According to WC, HfNbN$_{2}$ [C2/m] (remark: doubtful: it includes the strain energy of another functional's geometry) has a heat of formation of -1.79 eV/atom.
At the GGA-PBE level, H4MnO2BrCl [Cm] (+1.5% uniaxial strain along [010]) shows a cell length a of 8.283 Å, a b-axis lattice constant of 8.953 Å, a cell length c of 3.852 Å, a mass density of 2.493 g/cm^3, an average nearest-neighbour interatomic distance of 1.415 Å and a minimum distance from O to its nearest neighbors of 0.991 Å.
At the r²SCAN level, TlSrWNbO$_{6}$ [F$\bar{4}$3m] shows a heat of formation of -2.49 eV/atom.
At the CHGNet 0.3.0 (machine-learned potential) level, Sn3SSeTe [I4mm, No. 107] (-2% (100) biaxial strain) shows a ΔE vs. the undeformed cell of 0.921 meV per atom and an average in-plane stress (tensile positive) of -0.236 GPa.
According to GGA-PBEsol, Sn$_{2}$GeTe$_{3}$ [P$\bar{3}$m1] ((0001) in-plane biaxial strain of -1%) has a cell length a of 4.278 Å, a cell length c of 10.96 Å, a mass density of 6.625 g/cm^3, an average nearest-neighbour interatomic distance of 3.046 Å, a minimum distance from Te to its nearest neighbors of 2.969 Å and a longest Te bond length in the first coordination shell of 3.129 Å.
At the LDA level, ScInC$_{3}$N$_{6}$ [R3c] shows a calculated bandgap of 2.61 eV.
According to CHGNet 0.3.0 (machine-learned potential), VRuO4 [Cmmm] (-1% biaxial strain in the (001) plane) (remark: doubtful: it relaxed to a cell whose proportions differ from the given one's by over 8%) has a ΔE vs. the undeformed cell of 1.432 meV per atom and an average in-plane stress (tensile positive) of -2.210 GPa.
According to r²SCAN, Sr5V2Cr3O14 [P1] has a largest local magnetic moment (spin contribution) of 2.740 Bohr magnetons.
At the optB88-vdW level, cubic perovskite PbSnO$_{3}$ shows a polycrystalline shear modulus in the Voigt-Reuss-Hill approximation of 80.84 GPa, a VRH Young's modulus of 202.2 GPa, a single-crystal elastic constant C11 of 241.0 GPa, a single-crystal elastic constant C12 of 82.14 GPa and a single-crystal elastic constant C44 of 81.78 GPa.
At the GGA-PBE level, ZrMoN2 [P-3m1] (-4.5% biaxial strain in the (0001) plane) shows a density of states within about 0.2 eV of the Fermi energy of 0.270 states/eV per atom, a ΔE vs. the undeformed cell of 84.73 meV per atom and an average in-plane stress (tensile positive) of -29.29 GPa.
At the PET-MAD-S 1.6 (machine-learned potential) level, Cs2SnBr3I3 [R3m] (+1% biaxial strain in the (11-20) plane) shows a V/N of 41.6 A^3/atom.
According to GGA-PBE, Hf$_{2}$Ti$_{3}$Mo$_{3}$N$_{8}$ [Pm] (uniaxially strained by +0.5% along [001]) has a cell length a of 6.082 Å, a b-axis lattice constant of 3.045 Å, a cell length c of 9.093 Å, a mass density of 8.879 g/cm^3, an average nearest-neighbour interatomic distance of 2.116 Å and a minimum distance from N to its nearest neighbors of 2.078 Å.